DFT results

We ran HISS on the (100) In3Al2AsSb4 surface (No. 5) (slab thickness = 14.9 Å) and found that its E_vac − E_VBM is 5.26 eV.

When a neutral vacant tantalum site (Vac_Ta) in TaW4MoN6 (No. 156) (48 atoms per supercell, pure elements as reference) is calculated with HSE (remark: doubtful: it includes the strain energy of another functional's geometry), the formation enthalpy is 0.09 eV.

When a substitutional lutetium impurity at the hafnium site (Lu_Hf) in Ba2HfO4 (No. 139) (on 1 of 5 sublattice sites) is calculated with GGA-PBEsol (remark: doubtful), the total magnetic moment per cell is 0.938 μ_B.

When a substitutional selenium impurity at the vanadium site (Se_V) in zircon scandium vanadate (on 1 of 6 sublattice sites) is calculated with MVS (remark: doubtful: the k-mesh, or the interpolation on it, may be too coarse), the total magnetic moment per cell is 0.110 μ_B and the maximum spin magnetic moment on a single atom is 0.018 μ_B.

We ran GGA-PBEsol on a substitutional indium impurity at the gallium site (In_Ga) in Zr2GaC (No. 160) (on 1 of 7 sublattice sites) and found that its DOS near E_F (about ±0.4 eV) is 0.447 states/eV per atom.

When a substitutional phosphorus impurity at the sulfur site (P_S) in HfTaS2Se2 (No. 12) (on 1 of 12 sublattice sites) is calculated with LDA, the DOS near E_F (about ±0.4 eV) is 0.363 states/eV per atom.

When Ga2BAs2Sb (No. 44) is calculated with GGA-PBEsol, the V/N is 20.9 Å^3/atom.

We ran r²SCAN on the (101) surface of Hf4FeSi (P4/mcc) (8.2 Å film) and found that its average nearest-neighbour interatomic distance is 2.580 Å, its slab thickness between the outermost nuclei is 6.708 Å and its shortest nearest-neighbor distance is 2.441 Å.

When the (11-20) Mg8ScPt6 surface (No. 148) (slab thickness = 7.7 Å) is calculated with optB88-vdW, the DOS near E_F (about ±0.2 eV) is 0.420 states/eV per atom.

When a substitutional iron impurity at the platinum site (Fe_Pt) (11-fold site) in diplatinum silicide (Pt2Si) (No. 157) (on 1 of 18 sublattice sites) is calculated with r²SCAN, the DOS near E_F (about ±0.4 eV) is 0.197 states/eV per atom, the spin polarisation near the Fermi level is -28.50 %, the total magnetic moment per cell is 2.874 μ_B and the maximum spin magnetic moment on a single atom is 2.903 μ_B.

When Ca2Ag2BiSb (No. 26) is calculated with HSE, the harmonic mean of the directional hole effective masses is 0.080 m_e and the mixing energy relative to CaAgSb and CaAgBi in the Pnma structure is 1.551 meV atom⁻¹.

When the (110) Ni3In4 surface (No. 12) (slab thickness = 7.8 Å) is calculated with r2SCAN+rVV10 (remark: doubtful: it includes the strain energy of another functional's geometry), the γ_surf is 1.36 J m-2.

When a sheet of MoVTe4 (Cm) (2 layers) is calculated with r2SCAN+D3(BJ), the average nearest-neighbour interatomic distance is 2.695 Å, the thickness between the outermost atoms is 10.66 Å and the mean interlayer spacing ⟨d⟩ is 6.645 Å.

When Al substituting for Mg in MgNiAu6 (P4/mmm) (1 in 4) is calculated with GGA-PBEsol, the DOS near E_F (about ±0.4 eV) is 0.471 states/eV per atom.

When neutral copper on the palladium site (Cu_Pd) (site 1 of 2) in Pd6CuGa (No. 123) (32 atoms per supercell) is calculated with WC, the DOS near E_F (about ±0.4 eV) is 0.893 states/eV per atom.

We ran r²SCAN on ZnHg3S4 (No. 186) and found that its harmonic mean of the directional hole effective masses is 0.157 m_e and its mixing energy relative to ZnS and HgS in the P63mc structure is 8.59 meV atom⁻¹.